Calculated properties

DFT-r2SCAN gives Sr3As2 (tristrontium diarsenide) (space group Immm) a longitudinal sound speed in the polycrystalline material of 3.589 km s⁻¹, a S-wave velocity of the polycrystalline material of 1.885 km s⁻¹ and a θD^el of 182.9 K.
PET-MAD-S 1.6 (machine-learned potential) gives BiPtS (space group P213) a longitudinal sound speed in the polycrystalline material of 3.513 km s⁻¹, a S-wave velocity of the polycrystalline material of 1.713 km s⁻¹ and a θD^el of 206.2 K.
PET-MAD-S 1.6 (machine-learned potential) gives Hf3N4Zr (space group Pm-3m) a longitudinal sound speed in the polycrystalline material of 5.741 km s⁻¹, a S-wave velocity of the polycrystalline material of 3.273 km s⁻¹ and a θD^el of 476.3 K.
SevenNet-0 (machine-learned potential) predicts that GaNiV6 (space group Pm-3) has a longitudinal sound speed in the polycrystalline material of 5.757 km s⁻¹, a S-wave velocity of the polycrystalline material of 2.567 km s⁻¹ and a θD^el of 363.4 K.
PET-OMat-S (machine-learned potential) predicts that AlAs4B2Ga (space group Imm2) has a longitudinal sound speed in the polycrystalline material of 5.776 km s⁻¹, a S-wave velocity of the polycrystalline material of 3.374 km s⁻¹ and a θD^el of 419.1 K.
DFT (LDA) predicts that Fe2GeZr (space group Fm-3m) has a longitudinal sound speed in the polycrystalline material of 6.424 km s⁻¹, a S-wave velocity of the polycrystalline material of 3.485 km s⁻¹ and a θD^el of 496.1 K.
In experiments on unstrained GaP (F-43m), the longitudinal speed of sound is 6.3 km/s and the transverse speed of sound is 3.75 km/s. In experiments on unstrained GaP (sphalerite, F-43m), the Debye temperature is 446 K. DFT-PBEsol predicts that GaP (space group Pa-3) (on the lattice of GaAs) has a longitudinal sound speed in the polycrystalline material of 5.127 km s⁻¹, a S-wave velocity of the polycrystalline material of 3.401 km s⁻¹ and a θD^el of 402.8 K.
SevenNet-l3i5 (machine-learned potential) predicts that Pb2AlNbO6 (space group Fm-3m) has a longitudinal sound speed in the polycrystalline material of 5.718 km s⁻¹, a S-wave velocity of the polycrystalline material of 3.059 km s⁻¹ and a θD^el of 438.1 K.
MACE-MPA-0 (machine-learned potential) gives NiF3 (nickel(III) fluoride) (space group Pm-3m) a longitudinal sound speed in the polycrystalline material of 5.380 km s⁻¹, a S-wave velocity of the polycrystalline material of 3.224 km s⁻¹ and a θD^el of 434.9 K.
MACE-MPA-0 (machine-learned potential) gives Hf3Pt (space group Pm-3n) a longitudinal sound speed in the polycrystalline material of 3.268 km s⁻¹, a S-wave velocity of the polycrystalline material of 1.230 km s⁻¹ and a θD^el of 153.8 K.
DFT-r2SCAN gives MgMnNb6 (space group Pm-3) a longitudinal sound speed in the polycrystalline material of 5.534 km s⁻¹, a S-wave velocity of the polycrystalline material of 2.552 km s⁻¹ and a θD^el of 331.9 K.
PET-OMat-S (machine-learned potential) gives Cu3InO12V4 (space group Im-3) a longitudinal sound speed in the polycrystalline material of 7.047 km s⁻¹, a S-wave velocity of the polycrystalline material of 3.280 km s⁻¹ and a θD^el of 507.4 K.